Br-terminated Ge(100)-(2×1) (one Br per dimer atom), etch step (*Ge)2GeBr2 + H2O(g) → (*Ge)GeBr2(OH) + *GeH (H2O breaking the Ge-Ge back bond; once the site has reacted with 1 Br2), 1.28 nm² cell; r2SCAN+rVV10 (remark: includes the strain of a crowded layer; one ligand starts as a bridge to another atom; other bonds change too); ΔZPE of reaction, from isolated reactants to product: 0.00 eV
the gas-phase dissociation VPhCl3 → VCl3 + Ph; ωB97M-V//ωB97X-D3(BJ) (remark: not checked against measurements); D_0: 2.07 eV
clean (110) facet of RuAl, ordered monolayer of the carboxylic acid C7H5F9O2 (R-COOH → RCOO* + ½ H2, R = 1H,1H,2H,2H-perfluorohexyl), 2.66 molecules per nm², 1 per cell; optB88-vdW on rev-vdW-DF2 geometries (remark: not checked against measurements; r2SCAN+rVV10's magnetism here may be an artefact); reaction energy per molecule relative to the uncoated surface and gas-phase molecules (negative = favorable): -1.94 eV
InP (indium phosphide) (F-43m), ordered substitutional alloy with B occupying 1/8 of the In sites, neutral In7BP8 cell of symmetry F-43m, in shear on (111) along [11-2], other stresses relaxed; r2SCAN meta-GGA; deformation energy (21% strain in shear): 74.6 meV/atom; deformation energy (24.5% strain in shear): 96.4 meV/atom; deformation energy (28% strain in shear): 119.5 meV/atom; deformation energy (29.8% strain in shear): 131.2 meV/atom
hydroxylated monoclinic HfO2(-111) with terminal and bridging OH densities of 2.3 and 2.3 nm⁻² respectively, band of the Hf-F stretch of F bonded to Hf and Mo (one mode per cell) at the reacting site after the step O-MoF5* + H2O → O-MoF4(OH)* + HF (earlier: MoF6 binds at O-H and loses F as HF), 1.3 nm² cell; rev-vdW-DF2 (remark: such values missed their lab check in r2SCAN+rVV10; other bonds also changed, which the equation doesn't show; the product may have lower forms; less sure, as it couples to atoms that were held); vibrational frequency in the harmonic approximation: 429 cm⁻¹
a 4-atom In cluster on bare cubic TaN(100), distorted, unreacted with the surface; DFT (PBEsol) (remark: the same calculation in r2SCAN+rVV10 missed its lab check; the heaped form may be barely stable, or a saddle; a soft, vacancy-free slab, unlike the real crystal); energy of the heaped or upright form relative to the flat-lying form: 0.84 eV
anatase titanium dioxide, substitutional Bi impurity at the Ti site, charge 0, spin 1/2, about D2d symmetry, nucleus: O with 3 Ti at 1.88 to 2.04 Å, 4.35 Å from the atom with the most spin, mean of 4 alike; HSE06 hybrid DFT (remark: this charge is never the stable one); isotropic part of the ¹⁷O hyperfine tensor: -5.24 MHz; ¹⁷O anisotropic hfi parameter (A∥ − a)/2: -2.29 MHz; ¹⁷O nuclear quadrupole coupling e²Qq/h: -1.32 MHz; EFG asymmetry (Vxx − Vyy)/Vzz: 0.75; local spin population from Voronoi analysis: 0.013 electrons; s-orbital spin population in the atom's PAW sphere: 0.001 electrons
gas-phase dissociative electron attachment e⁻ + CoCp(C2Me2)(CO) → Co(C2Me2)(CO) + Cp⁻, C2Me2: 2-butyne; PBE0-D3(BJ)//ωB97X-D3(BJ) (remark: not checked against measurements; the double hybrid and the other functionals disagree); Eth (thermochemical, 0 K): 1.13 eV